Simulation summary

compound & space group & functional & average DOS within approximately ±0.2 eV of the Fermi level [states/eV per atom] & arithmetic mean of the Voigt and Reuss shear moduli [GPa] & isotropic Young's modulus in the Voigt–Reuss–Hill (VRH) scheme [GPa] & single-crystal elastic constant C11 [GPa] & single-crystal elastic constant C12 [GPa] & single-crystal elastic constant C44 [GPa] \\
\hline
TaIr7 & Fm-3m & BEEF-vdW & 0.852 & 197.6 & 490.8 & 522.6 & 214.2 & 233.2 \\